amorphous InGaZnO4 (cooled at 3 K/ps), O atom (neighbours Ga at 1.88 Å (which has 4 O), Ga at 1.89 Å (4 O), In at 2.17 Å (5 O); H at 2.22 Å; 2.22 Å from the defect) at interstitial H (charge 0; as H on metal; nearest metals Zn at 1.8 Å, Ga at 2.1 Å, Ga at 2.4 Å, Ga at 2.6 Å and Ga at 3.3 Å) by r2SCAN meta-GGA (remark: a learned potential made the glass; the structure isn't a minimum in HSE06; this form is never the stable one in HSE06) -> s-projected atomic spin population (PAW sphere) 0.004 electrons, atomic p spin population (PAW sphere) 0.068 electrons
the reaction MoHCp(CO)3(g) + 3/4 chd(g) → Mo(s) + 3/4 C6H6(g) + CpH(g) + 3/8 CH2CHCCH(g) + 3/2 CO2(g), chd: 1,3-cyclohexadiene by ωB97M-V with measured sublimation enthalpies (remark: this method missed its lab check) -> ΔH(298 K) of reaction -0.72 eV
Ru(C2H5)Cp adsorbed on Ru(10-15) by rev-vdW-DF2 -> shortest ruthenium-ruthenium bond from adsorbate to surface 2.48 angstrom, shortest C–Ru bond length between adsorbate and surface 2.22 angstrom, shortest H–Ru bond length between adsorbate and surface 1.86 angstrom, longest Ru-C bond length in the adsorbate 2.17 angstrom, intra-adsorbate C–H bond length 1.21 angstrom, max. C-C bond length (adsorbate) 1.53 angstrom
Heusler MgNi2In (space group Fm-3m, no. 225), DFT-r2SCAN optimised crystal structure by r2SCAN + spin-orbit coupling + Boltzmann transport with a constant relaxation time (remark: the same calculation in r2SCAN missed its lab check on Hall coefficients for a constant mean free path; the mean Hall coefficient's sign depends on the scattering that is assumed) -> ordinary low-field Hall coefficient R_H at 295 K (negative for electrons) 0.084 ×10⁻¹⁰ m³/C
one W atom on defect-free freestanding single-layer GaSe, at its landing site by r2SCAN+rVV10 -> atoms-in-molecules (AIM) charge on W 0.31 e, Hirshfeld atomic spin moment, W 4.83 μ_B, total spin magnetic moment 6 μ_B, shortest W–Se interatomic distance 2.82 angstrom
dissociation of an isolated HCOCl molecule into CHCl and O⁻ upon capture of a free electron by PBE0-D3(BJ)//ωB97X-D3(BJ) (remark: not checked against measurements; a ground state's spin is unsure) -> 0 K thermochemical threshold energy 6.48 eV
gas-phase dissociative electron attachment e⁻ + CH2Ph → C7H6⁻ (SMILES [CH]c1ccccc1) + H, parent molecule: benzyl radical by B2GP-PLYP-D3(BJ)//ωB97X-D3(BJ) (remark: not checked against measurements; spin-contaminated) -> 0 K thermochemical threshold energy 3.53 eV
a-SiO2 (4.1 OH/nm²), reaction O-H* + SiH3(NSi2H6) → O-SiH3* + disilazane, cell footprint 1.45 nm², gas pressure set to 10 Pa by transition-state theory on HSE06-D3(BJ)//r2SCAN+rVV10 (remark: not checked against measurements; one patch of a glass that a learned potential made; the slab has a lower form) -> lg(k_des/s⁻¹) for gaseous product desorption, T = 250 °C 12.6
Si(100)-(2×1), with one OH and one H on each dimer, and every OH on the same side of the row, then modified (OH replaced by Cl: 2.5 per nm²), recoil ejection of Cl from the surface, kick along the outward normal to the Cl atom, which has 1 Cl-Si bond to the surface and lies 0.16 Å below the highest atom, 1.18 nm² cell at 0 K by r2SCAN meta-GGA (remark: this method missed its lab check on differences between elements' cohesive energies) -> unrelaxed removal energy of neutral Cl (all atoms fixed) 4.11 eV
TiO2 in its rutile form, (110) film strained 50% of the way to the lattice of RuO2, space group Cmm2, the ideal rutile cell's axes a ≤ b, single domain at 0 K and fixed strain by DFT (PBEsol) (remark: the same calculation in r2SCAN+rVV10 missed its lab check; functionals disagree on how polar it is; the cell is polar, so this may be a frozen ferroelectric's response; undoped rutile TiO2 comes out much too soft) -> average static dielectric constant 192, static dielectric constant ε_s normal to the film plane 251, static dielectric constant along a 196, static relative permittivity along the b axis 196, total (ionic + electronic) dielectric constant in the c direction 185
gas-phase dissociative ionization e⁻ + Al(NEtMe)3 → Al(NEtMe)2⁺ + NEtMe + 2 e⁻ by r2SCAN-D4//ωB97X-D3(BJ) (remark: not checked against measurements) -> 0 K thermochemical threshold energy 9.31 eV
HfO2 (space group Pca21), N on O's site, charge +2, spin 1/2, on the O site with 3 Hf at a mean 2.10 Å, about C1 symmetry by r2SCAN on HSE06 geometries (remark: the electron may be partly the host's own) -> integrated spin density summed over all Hf sites 0.01 electrons, integrated spin density summed over all N sites 0.74 electrons, integrated spin density summed over all O sites 0.25 electrons
aqueous oxidation of the Si-Si bond of Si(BH3⁻)(SiH3)(OH)-SiH3 (a cluster model of silicon with boron) by H2O2, oxidation in a single elementary step, 1 molar etchant, 3 more waters included explicitly by LC-ωPBE-D3(BJ)/SMD//B3LYP-D4 (remark: this method missed its lab check) -> Gibbs energy of activation at 25 °C taken as the largest increase from the reactants or any preceding minimum 155.0 kJ mol⁻¹, lg(k/s⁻¹) per bond from Eyring theory at 25 °C and c(etchant) = 1 mol/L -14.4
cubic TiN (titanium mononitride) (space group Fm-3m, no. 225), freestanding 1.06 nm thick membrane with (100) surface orientation, made, 5-monolayer film, J ∥ [011], 300 K by PBEsol on rescaled r2SCAN geometries (remark: not checked against measurements) -> ballistic electrical conductance per unit width with a rigid -0.2 eV shift of the Fermi level 16.4 G₀/nm, ballistic electrical conductance per unit width with a rigid -0.1 eV shift of the Fermi level 17.0 G₀/nm, ballistic electrical conductance per unit width with a rigid +0.1 eV shift of the Fermi level 17.4 G₀/nm, ballistic electrical conductance per unit width with a rigid +0.2 eV shift of the Fermi level 17.4 G₀/nm
W replacing Ga near the interface of an amorphous HfO2 layer on amorphous InGa3Zn2O8, a-InGa3Zn2O8 side of interface 1, d = 1.5 Å by HISS (remark: one site in one model; one charge is only metastable; the glass itself may hold the carrier; includes a wider rearrangement of the stack; the same calculation in HSE06 missed its lab check) -> +2/0 CTL referenced to the VBM of amorphous InGa3Zn2O8 4.60 eV
the reaction 4 RuAl(s) + [Al(N(CH3)2)3]2(g) → 6 AlN(s) + 4 Ru(s) + 3 C(s) + 9 CH4(g) by rev-vdW-DF2 (remark: this method missed its lab check, putting depositions too far uphill) -> electronic contribution to the reaction energy -13.65 eV, Gibbs free energy of reaction at 200 °C and 1 bar partial pressure of each gas -18.98 eV, Gibbs free energy of reaction at 300 °C and 1 bar partial pressure of each gas -19.92 eV, Gibbs free energy of reaction at 400 °C and 1 bar partial pressure of each gas -20.84 eV